[rev-vdW-DF2] Cs2SrZn2Se3S (Cm) (remark: doubtful: it includes the strain energy of another functional's geometry): formation energy = -1.24 eV/atom
[AM05] Cd2Zn3SSe4 (R3m) (remark: doubtful: it includes the strain energy of another functional's geometry): formation energy = -0.62 eV/atom